Calculated properties

optB86b-vdW run on Ca2 Cd1 I6 (P-31m), isolated sheet, N = 4 layers (remark: doubtful: the result may owe much to the strain of another method's geometry) finished: calculated Eg = 2.51 eV
HSE06 run on Cu1 Ni3 Y2 (P63/mmc), (10-10) surface, 8.8 Å thick layer (remark: doubtful: it includes the strain energy of another functional's geometry) finished: surface formation energy = 1.31 J/m²
r²SCAN+SOC run on Al1 Ir1 La1 (Pnma) finished: mean density of states in a window of roughly ±0.4 eV centred on EF = 0.567 states/eV per atom
HSE06 run on In4 Rh3 (R-3m), (10-11) surface, 11.5 Å thick layer finished: mean density of states in a window of roughly ±0.2 eV centred on EF = 0.510 states/eV per atom